[GAM] ordered Mg2Sn0.5Si0.5O4 (P3m1), neutral O vacancy (site 3 of 4), 42-atom supercell, elemental reference states: E_f = 5.96 eV
[LDA] Hg2TeBr3 (P21/c), neutral interstitial Li atom, supercell of 24 atoms (remark: doubtful: the moment doesn't fit the electron count, so bands are partly filled on this k-mesh): total spin magnetic moment of the cell = 0.832 μB, largest local magnetic moment (spin contribution) = 0.211 μB
[LAK] TiW2MoAl12 (Pmm2): D(E) averaged from about 0.4 eV below to about 0.4 eV above EF = 0.347 states/eV per atom
[PBEsol] RhCo6Pt (P4/mmm): lattice parameter a = 3.580 angstrom, lattice constant c = 7.177 angstrom, crystal density = 11.76 g/cm3, mean nearest-neighbour distance = 2.524 angstrom, mean separation ⟨d⟩ between platinum and its 12 closest neighbors = 2.542 angstrom
[HSE06] FrCdP (P4/nmm): computed Eg (direct) = 0.809 eV
[optB88-vdW] Hf3TaRh2 (P4/mmm), (110) surface, 6.9 Å film: D(E) averaged from about 0.2 eV below to about 0.2 eV above EF = 0.952 states/eV per atom
[PBEsol] K2SCl4Br2 (I4/m): compression modulus = 15 GPa
[rev-vdW-DF2] Bi2Sn3As6 (Cm): D(E) averaged from about 0.4 eV below to about 0.4 eV above EF = 0.294 states/eV per atom
[r²SCAN] Rb2TeSe2 (Cmc21): V/N = 35.9 A^3/atom
[PBEsol+DMFT] K2VCl3F (Immm), (010) slab, 4.9 Å slab (remark: not the ground state): highest long-lived on-site d-electron moment in the paramagnetic (PM) phase = 2.962 μB, largest equal-time local magnetic moment of any d shell = 3.011 μB
[MS-PBEl] Pt6SiGe (Cm): D(E) averaged from about 0.4 eV below to about 0.4 eV above EF = 0.362 states/eV per atom
[r²SCAN+SOC] TaPd14Cu (P4/mmm), neutral Cu on the Pd site (site 5 of 5), 32-atom supercell, elemental reference states (remark: doubtful: it includes the strain energy of another functional's geometry): E_f = 0.01 eV
[HSE06] Ti4Ru3 (R-3) (remark: doubtful: the average over energy may be far from the value at the Fermi level itself, and can even change the other way): D(E) averaged from about 0.4 eV below to about 0.4 eV above EF = 0.543 states/eV per atom
[SG4] CuH3NCl (I213), neutral Cu vacancy, supercell of 48 atoms: computed largest gap near EF = 2.649 eV, computed HOMO-LUMO gap = 0.000 eV
[r²SCAN] Ti4O5 (I4/m), H atom occupying an O lattice site (4-fold site), site fraction 1/20: lattice parameter a = 6.608 angstrom, lattice constant c = 4.120 angstrom, mean distance between the dopant and its 4 nearest neighbours = 1.975 angstrom, relative change in mean atomic volume = -0.185 %
[revTPSS] SiAsS (P-1), 2D form, 2 layers thick: CBM effective mass = 0.33 m₀